Computed values

compound; space group; case; functional; remark; result
diamond cubic Si; -; Au–Cr complex (Au_Si–Cr_i), charge +1, spin 1, about C3v symmetry, nucleus: Cr with 9 Si at 2.49 to 2.77 Å and 1 Au at 2.59 Å, part of the defect and with the most spin; DD-PBE0 on HSE06 geometries; may be spin-contaminated; Voronoi atomic spin population ρ 3.247 electrons
V on Si's site with added H near the interface of nitrided SiO2 on the polar faces of 4H-SiC; -; 3.1 Å deep on the 4H-SiC side of interface 1, nitrided SiO2/Si-face 4H-SiC(0001); DFT-HSE06; "one site in one model; shallow levels aren't counted"; "equilibrium charge state for EF = E_VBM of 4H-SiC 2 e; stable charge state at the CBM of 4H-SiC -2 e"
amorphous ZrO2 film on amorphous Al2O3; -; "Zr atom (bonded to 6 O at 2.06 to 2.33 Å and 1 Al at 3.19 Å; 2.3 Å from the defect's centre; 0.6 Å into the amorphous ZrO2 from the interface) at an O vacancy (charge 0; 0.9 Å into the amorphous Al2O3 from the interface) in a stack"; DFT-HSE06; "one small model of the interface; includes a wider rearrangement of the stack"; IAO-derived net atomic charge q(Zr) in the ground state 1.53 e
cyclo[C(CH2)CHCCHCH] on the Al-terminated D0₂₃-ZrAl3 (110) facet; -; -; RPBE//rev-vdW-DF2; the same calculation in rev-vdW-DF2 missed its lab check; formation energy w.r.t. CH4(g) + H2(g) 8.16 eV
interstitial O in amorphous In-Zn oxide (In:Zn = 1:3); -; mean over sites; HISS; "a learned potential made the glass; not checked against measurements; it may sooner change its charge at some sites; a lower hop is often missed"; lowest single-hop barrier (charge -2, the spare oxide ion moves on) 0.71 eV
reaction Mo(CH3C(CH2)(CH3)N)((CH3)3CN)* → Mo((CH3)3CN)* + CH3C(CH2)(CH3)N* on Mo/Si-terminated tetragonal MoSi2(110); -; -; harmonic transition-state theory on optB88-vdW//rev-vdW-DF2; the same calculation in rev-vdW-DF2 missed its lab check on barriers; "log10(k1/s⁻¹), forward step, T = 200 °C -2.9; log10(k1/s⁻¹), forward step, T = 300 °C -0.1; log10(k1/s⁻¹), forward step, T = 400 °C 1.9; log10(k_rev/s⁻¹) at 300 °C, per site at unit coverages 6.0"
formation of cyclo[CCHCHCHCHCH]* and H* from C6H6* on the (100) surface of Rh; -; -; r²SCAN+rVV10//rev-vdW-DF2; not checked against measurements; reaction energy at infinite separation of the adsorbed species 0.87 eV
reaction Ru(CH3)Cp(CO)2* + O* → Ru(cyclo[CCHCHCHCH])(CH3)(CO)2* + OH* on Ru(0001) precovered with 10.1 O per nm²; -; surface cell area 1.59 nm²; harmonic transition-state theory on rev-vdW-DF2; "this method missed its lab check on clean surfaces' barriers; may be too fast, as any rise to the separated fragments isn't counted"; "log10(kf/s⁻¹) at 200 °C, per site at unit coverages 2.3; log10(kf/s⁻¹) at 300 °C, per site at unit coverages 4.6; log10(kf/s⁻¹) at 400 °C, per site at unit coverages 6.2"
α-quartz GeO2; P3121; Co migration by the interstitial mechanism, path: the lowest for long-range travel along one line, charge +2; DFT-r2SCAN; "a rival form or path lies close; the supercell may bias an open shell's anisotropy; not checked against measurements"; "lowest principal component of the activation elastic dipole tensor, transition state minus the orientation average of the ground state (positive if the crystal expands) -3.3 eV; intermediate principal component of the activation elastic dipole, saddle point minus orientation-averaged ground state (positive if it expands the crystal) -3.1 eV; maximum eigenvalue of the elastic dipole difference P_saddle − ⟨Pgs⟩, with ⟨ ⟩ the average over orientations (positive = expansive) 3.6 eV"
reaction Ni(CH2CHCH2)(Cp)* → Ni(CH2CCH2)(Cp)* + H* on Ni-terminated δ-Ni2Si(100) (axes b < a < c) precovered with 4.8 I per nm²; -; surface cell area 1.05 nm²; harmonic transition-state theory on rev-vdW-DF2; "this method missed its lab check on clean surfaces' barriers; the barrier may be too high, as the path starts above the reactants' lowest state; the layer rearranges into a higher form than its reference, and a lower one may exist; a lower path may have been missed; may be too fast, as any rise to the separated fragments isn't counted"; "log10(k1/s⁻¹), forward step, T = 200 °C 2.7; log10(k1/s⁻¹), forward step, T = 300 °C 4.5; log10(k1/s⁻¹), forward step, T = 400 °C 5.8"
subsurface Cl interstitial at the Si-terminated PtSi(011) surface; -; b < a < c setting, Cl coverage 1.3 nm⁻², lowest-energy site 2.37–4.73 Å deep; rev-vdW-DF2; metastable, as a structure with a displaced host atom lies lower; "z(Cl) − z(top atoms of clean surface) -4.83 Å; r(Cl–nearest Si) 2.12 Å; r(Cl–nearest Pt) 2.40 Å; atoms-in-molecules (AIM) charge of chlorine -0.62 e"
YAG (Y3Al5O12); Ia-3d; Re atom occupying an Y lattice site; DFT-HSE06; -; PL band width W(300 K) for electron capture by the +2 state 0.66 eV
3C-SiC; F-43m; N interstitial defect, 3C polytype, charge 0, C2v symmetry, local vibrational mode: the 4th highest of 4, in a phonon gap; DFT-r2SCAN; its lab check passed, but had no case like this; "harmonic frequency 672 cm^-1; harmonic vibrational frequency with the defect's ¹⁴N replaced by ¹⁵N 669 cm^-1"
adsorbed H atom on the Pd(111) surface; -; weakest-bound H at 10.1 atoms/nm² (6/cell), most stable site, others still adsorbed; rev-vdW-DF2; -; "H local vibrational mode (LVM) frequency, lowest of three, host frozen 849 cm^-1; ν_mid(H) (middle of 3 modes, fixed host) 857 cm^-1; H local vibrational mode (LVM) frequency, highest of three, host frozen 1014 cm^-1"
bare GaN(10-10) surface with no adsorbates; -; "band of the antisymmetric Ga-N stretch of N bonded to three Ga and Hf (mixed with the skeletal bend at Ga bonded to four N; the 3rd highest in wavenumber of 3 such; 3 modes per cell) at the reacting site after the step Hf(NMe2)4 → Hf(NMe2)3* + NMe2*, cell area 1.0 nm²"; rev-vdW-DF2; the product may have lower forms; average length of the bonds undergoing the stretching vibration 2.044 Å
hydrogen-terminated germanium (111) with one Ge-H bond per top-layer atom; -; etch step (*Ge)SiH2F + HCl(g) → *GeH + SiH2ClF(g) (HCl breaking the last Si-Ge back bond), 1.25 nm² surface cell; transition-state theory on rev-vdW-DF2//r²SCAN+rVV10; r2SCAN+rVV10 missed its lab check on barriers; "log10(r/s⁻¹) for barrier crossing per vacant site from the gas at 1 Torr and 25 °C -12.0; log10(r/s⁻¹) for barrier crossing per vacant site from the gas at 1 Torr and 250 °C -5.9; log10(r/s⁻¹) for barrier crossing per vacant site from the gas at 1 Torr and 600 °C -2.5; log₁₀[k(25 °C)/s⁻¹] for reaction from the adsorbed complex -5.8; log₁₀[k(250 °C)/s⁻¹] for reaction from the adsorbed complex 1.4"
rhombohedral perovskite LaAlO3; -; Mn atom occupying an Al lattice site, μ_tot(q = 0) = 4 μB, μ_tot(q = -1) = 5 μB; DFT-HSE06; such energies were too low in their lab check; "classical (Franck-Condon) emission energy for radiative electron capture at charge 0 0.43 eV; vertical electron photoionization energy of the defect in charge state -1 3.34 eV; vertical emission energy for radiative hole capture at charge state -1 2.12 eV; vertical excitation energy from the VBM to the defect level, initial charge state 0 5.04 eV"
monoclinic ZrO2; P21/c; Hf–Y complex (Hf_Zr–Y_Zr), charge +1, spin 1, about C1 symmetry, nucleus: Zr with 7 O at 2.09 to 2.18 Å, 2.18 Å from the atom with the most spin; PBEsol on HSE06 geometries; the sign means little, as η is near 1; e²qQ/h (⁹¹Zr) 20.4 MHz
elementary step Si3H8* → SiH3SiHSiH3* + H* on the Si termination of Mo3Si(110) at 8.9 nm⁻² Cl precoverage; -; surface cell area 1.35 nm²; RPBE//rev-vdW-DF2; "the layer rearranges into a higher form than its reference, and a lower one may exist; the saddle has no imaginary mode on a rigid slab; the barrier may be too low, as DFT didn't follow the whole path; the saddle is mainly another motion than the bond's breaking"; reverse activation barrier from the separately adsorbed products 1.84 eV
gas-phase dissociation CrO2(OiPr)2⁺ → CrO2(OiPr) + OiPr⁺ (rearranged); -; -; ωB97M-V//ωB97X-D3(BJ); "not checked against measurements; the double hybrid and the other functionals disagree; the ion is at best metastable"; E_diss at 0 K -1.07 eV
θ-Al2O3; C2/m; Si on Al's site, charge 0, spin 1/2, on the Al site with 4 O at a mean 1.77 Å, about C1 symmetry, nucleus: O with 3 Al at 1.77 to 1.85 Å, 3.22 Å from the atom with the most spin; PBEsol on HSE06 geometries; this charge is never the stable one; "isotropic ¹⁷O HFCC -49.5 MHz; electron–nuclear dipolar coupling constant T for ¹⁷O (A∥ = A_iso + 2T) -3.52 MHz; CQ(¹⁷O) 2.72 MHz; Voronoi atomic spin population ρ 0.035 electrons"
non-crystalline In-Zn oxide of metal composition In:Zn = 1:2; -; "Zn atom (bonded to 4 O; 1.94 Å from the defect) at an O vacancy holding one H (charge +1; as H on metal; the missing O was bonded to 2 In and 2 Zn; nearest metals Zn at 1.9 Å, In at 2.0 Å, Zn at 2.3 Å, In at 2.4 Å and Zn at 3.3 Å)"; HSE06 on r²SCAN geometries; "such values missed their lab check; a learned potential made the glass"; nuclear quadrupole coupling constant C_Q of ⁶⁷Zn 31.4 MHz
freestanding HfO2 membrane with (112) faces and 8 cation layers, derived from the tetragonal P42/nmc polymorph; -; top and bottom surfaces each with 1 H2O added per 36 Å², Miller indices of the 3.6 × 3.6 × 5.2 Å cell; r²SCAN+rVV10; "the same calculation in HSE06 missed its lab check; it may have no barrier to the lower form; sensitive to the arrangement of H; only metastable; the k-mesh can miss a band edge"; ionization energy from the bulk VBM averaged over both surfaces 7.83 eV
bare AlAs(110); -; neutral Se atom on As's site, 1.36 nm² surface cell; rev-vdW-DF2//r²SCAN+rVV10; "r2SCAN+rVV10 missed its lab check; may include the trapping of the dopant's carrier"; "segregation energy from the sixth atomic layer to the top atomic layer, negative if favourable -0.67 eV; ΔE_seg(L6→L2), negative for favourable segregation -0.07 eV; segregation energy, 6th atomic layer → 3rd atomic layer (negative = favourable) -0.30 eV; E_seg(6→4), negative = favourable -0.22 eV"
w-AlN; -; Ge–S complex (Ge_Al–S_N), charge +1, spin 1/2, about Cs symmetry, nucleus: Ge with 3 N at 1.90 to 1.91 Å and 1 S at 2.34 Å, part of the defect and with the most spin; DFT-HSE06; "this charge is never the stable one; the isotropic part lacks core polarization"; "smallest-magnitude principal value of the ⁷³Ge hyperfine tensor -293 MHz; ⁷³Ge A-tensor principal component (second largest in magnitude) -293 MHz; largest-magnitude principal value of the ⁷³Ge hyperfine tensor -345 MHz"
polar orthorhombic Hf0.5Zr0.5O2 (space group 29) with cation-site Ca at 6.25% and compensating O vacancies on 3.12% of the O sublattice; -; (111) epitaxial film, biaxial strain of +2%, alloy modelled by one Hf15Zr15Ca2O62 SQS, spatially uniform switching where the spacer layers turn polar and the polar layers turn into spacers; DFT-PBEsol; not checked against measurements; "polarisation switching barrier 33.2 meV per formula unit; relative energy of the reversed state (initial state = 0, dopants not redistributed) 28.0 meV per formula unit; ferroelectric polarization Ps along c, half of the total reversal 2P_s 38.0 μC/cm²"
MoCl4F + HF → MoCl3F2 + HCl (gas-phase protonolysis); -; -; transition-state theory with Eckart tunneling on ωB97M-V//ωB97X-D3(BJ); this method missed its lab check on rates; "log10 k at 100 °C (high-pressure limit, k in cm³ molecule⁻¹ s⁻¹) -14.9; log10 k at 200 °C (high-pressure limit, k in cm³ molecule⁻¹ s⁻¹) -14.5; log10 k at 300 °C (high-pressure limit, k in cm³ molecule⁻¹ s⁻¹) -14.2; log10 k at 400 °C (high-pressure limit, k in cm³ molecule⁻¹ s⁻¹) -14.0"
the reaction Ni(tmeda)Cl2* + O* → Ni(CH3N(CH3)CH2CHN(CH3)CH3)Cl2* + OH* on Ni(111); -; tmeda: tetramethylethylenediamine; harmonic transition-state theory on RPBE//rev-vdW-DF2; "the barrier may be far too high, as the path may not begin at the reactant's lowest pose; only an estimate, as no saddle converged"; "log10(kf/s⁻¹) at 200 °C, per site at unit coverages -11.2; log10(kf/s⁻¹) at 300 °C, per site at unit coverages -7.0; log10(kf/s⁻¹) at 400 °C, per site at unit coverages -4.1; log10(k_rev/s⁻¹) at 300 °C, per site at unit coverages -5.5"
interstitial H near the interface of SiO2 on relaxed Si0.5Ge0.5(001); -; 0.3 Å into the Si0.5Ge0.5 from interface 1, bonded to 2 Si at charge +1, bonded to 1 Si at charge -1, Fermi level at the VBM of Si0.5Ge0.5, against H2 molecules; HISS; "one site in one model; not checked against measurements"; "defect formation energy in charge state +1 0.53 eV; defect formation energy in charge state 0 1.48 eV; defect formation energy in charge state -1 2.10 eV"
α-cristobalite SiO2(101) with 4.9 single silanols per nm²; -; "band of the Si-O stretch of OH bonded to Si (mixed with the motion of the slab's own bonds; 4 modes per cell) at the reacting site after the step B-O-H* + HfCl4 → B-O-HfCl3* + HCl (earlier: BCl3 binds at O-H and loses Cl as HCl, then H2O replaces the grafted group's Cl with OH, releasing HCl (twice)), 1.6 nm² cell"; r²SCAN+rVV10; "such values missed their lab check in r2SCAN+rVV10; the product may have lower forms"; "harmonic vibrational frequency (intensity-weighted average) 961 cm^-1; ω_harm (D in place of H) 949 cm^-1"
Al(C2H5)2Cp adsorbed on Al/Cu-terminated θ-CuAl2(101); -; -; rev-vdW-DF2; this method missed its lab check; "formation energy (against Al(C2H5)2Cp(g)) -1.35 eV; reaction energy of formation from solid aluminum, gaseous CH4 and gaseous H2 7.28 eV"
a-InGaZnO (In:Ga:Zn = 5:1:3); -; "O atom (bonded to 4 In; 2.67 Å from the defect) at interstitial H (charge +1; as a hydroxyl; nearest metals Zn at 2.6 Å, In at 2.6 Å, In at 2.7 Å, In at 2.7 Å and In at 2.8 Å)"; LAK on r²SCAN geometries; "such values missed their lab check; a learned potential made the glass"; C_Q(¹⁷O) -1.17 MHz